r2SCAN+rVV10 run on single carbon adatom on a bare TiC(100) surface finished: shortest distance to an C atom at the transition state of the lowest-barrier hop = 1.38 Å, vertical distance above the clean surface's outermost atom at the saddle of the minimum-barrier hop = 1.01 Å, Bader charge at the saddle point of the lowest-barrier hop = -0.58 e, absolute Hirshfeld spin moment of the adatom at the saddle point of the easiest hop = 0.00 μB
r2SCAN+rVV10 run on isolated tin atom adsorbed on the graphene basal plane finished: shortest distance to an C atom at the transition state of the lowest-barrier hop = 2.85 Å, vertical distance above the clean surface's outermost atom at the saddle of the minimum-barrier hop = 2.82 Å, Bader charge at the saddle point of the lowest-barrier hop = 0.13 e, absolute Hirshfeld spin moment of the adatom at the saddle point of the easiest hop = 1.60 μB